Simulation summary

Mg2SnSiP4(110) surface [I-4, no. 82] / HSE06, as a correction to r2SCAN+rVV10 / ionization potential from the HSE06 hybrid functional: 5.96 eV / depth of the HSE06 conduction band minimum below the vacuum level: 3.64 eV
SrNi4B(011) surface [Pnma, no. 62], spin polarization neglected / r2SCAN meta-GGA / electron work function: 2.42 eV
Mo3NiGe4(11-20) surface [R3, no. 146], spin polarization neglected / DFT (PBEsol) / surface energy: 1.82 J/m2
KBa4Sr3Ir4Ta4O24(210) surface [P-43m, no. 215] / r2SCAN meta-GGA / surface energy: 1.54 J/m2
NaPt3AgB(10-10) surface [P6/mmm, no. 191] / r2SCAN meta-GGA / surface energy: 1.33 J/m2
RbLaO2 [R-3m, no. 166] / r2SCAN meta-GGA / ρ: 5.38 g/cm^3 / formation energy with respect to competing phases: -102 meV/atom / cohesive energy: 5.42 eV/atom
NaSn30MoSe32 [Cm, no. 8] / r2SCAN+rVV10 / bulk modulus: 30 GPa
VPo2 [C2/m, no. 12] / r2SCAN+rVV10 / ρ: 9.12 g/cm^3 / formation energy with respect to competing phases: 72 meV/atom / cohesive energy: 3.46 eV/atom / density of states at the Fermi level: 0.52 per eV per atom
CoNi [Pmma, no. 51] / r2SCAN meta-GGA / site magnetic moment (max.): 2.04 μ_B / μ_0M_s: 1.45 T / spin polarization ratio at the Fermi energy (absolute value): 52 % / energy of the lowest non-ferromagnetic order relative to the ferromagnetic state: 102 meV per magnetic atom; vs expt.: CoNi (Fm-3m): ordered moment = 1.8 μB (for Co, neutron diffraction), saturation moment per atom = 1.2 μB (extrapolated to 0 K and infinite field, magnetic induction)
Zr3Ni6Al2 [P-6m2, no. 187] / r2SCAN meta-GGA / magnetization M: 0.00 μB/atom
SrSmMnO4 [I4mm, no. 107] / r2SCAN+U / ρ: 6.53 g/cm^3 / formation energy with respect to competing phases: 35 meV/atom / density of states at the Fermi level: 0.15 per eV per atom
NiCr2O7 [P-1, no. 2] / r2SCAN+U (remark: the magnetic order is undecided) / magnetization M: 0.00 μB/atom
Zr15Ni16Sn14Sb2 [Cm] / r2SCAN meta-GGA / site magnetic moment (max.): 0.29 μ_B / μ_0M_s: 0.00 T / spin polarization ratio at the Fermi energy (absolute value): 0.00 % / energy of the lowest non-ferromagnetic order relative to the ferromagnetic state: -7 meV per magnetic atom
Sc2GeSe [R-3m], (10-14) surface / r2SCAN meta-GGA / electron work function: 4.10 eV
Ti4SiC3 [P63/mmc, no. 194] / r2SCAN meta-GGA / magnetization M: 0.00 μB/atom
Mg9In2N8 [C2, no. 5] / r2SCAN meta-GGA / G: 67 GPa / Young's modulus E: 167 GPa
B20 CoGe [P213, no. 198] / r2SCAN meta-GGA / ρ: 9.05 g/cm^3 / formation energy with respect to competing phases: 84 meV/atom / cohesive energy: 4.32 eV/atom / density of states at the Fermi level: 0.25 per eV per atom; vs expt.: CoGe (Ni3Sn4 type, C2/m): density = 8.24 g/cm³ (pycnometric)
PaVO5 [Pbcm, no. 57] / r2SCAN meta-GGA / magnetization M: 0.00 μB/atom
Ba2BiAlS5 [Pnma, no. 62], Mg_Al / r2SCAN+rVV10, against HSE06's band edges / magnesium acceptor ionization energy: 0.72 eV / depth of the defect's deepest level from the nearer band edge: 0.72 eV
CaB6 [Pm-3m, no. 221] / r2SCAN meta-GGA / ρ: 2.46 g/cm^3 / cohesive energy: 6.08 eV/atom / density of states at the Fermi level: 0.015 per eV per atom; vs expt.: density = 2.49 g/cm³ (cubic)
Al2Si2O7 [P-1] / r2SCAN meta-GGA / G: 169 GPa / Young's modulus E: 418 GPa
Hf2WC3(20-23) surface [P63/mmc, no. 194] / r2SCAN meta-GGA / surface energy: 3.00 J/m2
Co4Al3Ge [Im-3m] / r2SCAN meta-GGA / site magnetic moment (max.): 0.76 μ_B / μ_0M_s: 0.00 T / spin polarization ratio at the Fermi energy (absolute value): 0.00 % / energy of the lowest non-ferromagnetic order relative to the ferromagnetic state: -12 meV per magnetic atom
Os2Nb4N3 [R3m, no. 160] / DFT-LDA / E_f: -0.94 eV/atom